formula, theory, remark, result
Pmc21 AlGaN2(110) [wurtzite (10-10)] on P-3m1 ZrS2(0001), r2SCAN+rVV10 with HSE06 band edges, -, valence band lineup (film measured from the substrate) 0.12 eV; conduction band lineup (film measured from the substrate) 2.84 eV
CaH2(011)/AlAs(110) heterostructure, r2SCAN+rVV10 with HSE06 band edges, -, valence band lineup (film measured from the substrate) -1.70 eV; conduction band lineup (film measured from the substrate) 0.45 eV
Cs2S(001)/CaMg2N2(10-11) heterostructure, r2SCAN+rVV10 with HSE06 band edges, -, valence band lineup (film measured from the substrate) -0.88 eV; conduction band lineup (film measured from the substrate) -0.97 eV
Ba2PdF6(100)/BiCuS2(001) heterostructure, r2SCAN+rVV10 with HSE06 band edges, -, valence band lineup (film measured from the substrate) -1.65 eV; conduction band lineup (film measured from the substrate) 1.17 eV
AlInP2(112) [zincblende (110)]/BeTe(110) heterostructure, r2SCAN+rVV10, not checked against measurements, valence band lineup (film measured from the substrate) -0.44 eV; conduction band lineup (film measured from the substrate) -0.67 eV
Fm-3m CeO2(111) on P-3m1 CaMg2As2(0001), r2SCAN+rVV10 with HSE06 band edges, -, valence band lineup (film measured from the substrate) -2.86 eV; conduction band lineup (film measured from the substrate) -1.22 eV
YOF(0001)/BiOBr(001) heterostructure, r2SCAN+rVV10 with HSE06 band edges, -, valence band lineup (film measured from the substrate) 0.54 eV
I-42d ZnGeP2(101) on R3m BaTiO3(11-20), r2SCAN+rVV10 with HSE06 band edges, -, valence band lineup (film measured from the substrate) 2.67 eV; conduction band lineup (film measured from the substrate) 0.87 eV
P-4m2 Si3Ge(112) [diamond structure (110)] on P-4m2 InGaP2(112) [zincblende (110)], r2SCAN+rVV10 with dielectric-dependent hybrid r2SCAN band edges, not checked against measurements, valence band lineup (film measured from the substrate) 0.44 eV; conduction band lineup (film measured from the substrate) -0.66 eV
CrN(100)/TaBO4(100) heterostructure, r2SCAN+rVV10 with HSE06 band edges, -, valence band lineup (film measured from the substrate) 2.87 eV; conduction band lineup (film measured from the substrate) -0.80 eV
Ca3SnO(110)/GaP(110) heterostructure, r2SCAN+rVV10 with HSE06 band edges, -, valence band lineup (film measured from the substrate) 1.85 eV; conduction band lineup (film measured from the substrate) -0.12 eV
"InP(100)/AlInAs2(001) [zincblende (100)] heterostructure, coincidence cell 4", HSE06, not checked against measurements, valence band lineup (film measured from the substrate) -0.23 eV; conduction band lineup (film measured from the substrate) -0.25 eV
Fddd InOF(100) on I4/m Ga2Te5(101), r2SCAN+rVV10 with HSE06 band edges, -, valence band lineup (film measured from the substrate) -2.60 eV; conduction band lineup (film measured from the substrate) -0.95 eV
Cu2SnS3(010)/SrO(100) heterostructure, r2SCAN+rVV10 with HSE06 band edges, -, valence band lineup (film measured from the substrate) 1.01 eV; conduction band lineup (film measured from the substrate) -3.16 eV
Zn2SnO4(010) [spinel (110)]/NaBr(110) heterostructure, r2SCAN+rVV10 with HSE06 band edges, -, valence band lineup (film measured from the substrate) 0.18 eV; conduction band lineup (film measured from the substrate) -2.34 eV
HfSe2(0001)/AgInTe2(001) heterostructure, r2SCAN+rVV10 with HSE06 band edges, -, valence band lineup (film measured from the substrate) -0.14 eV; conduction band lineup (film measured from the substrate) 0.06 eV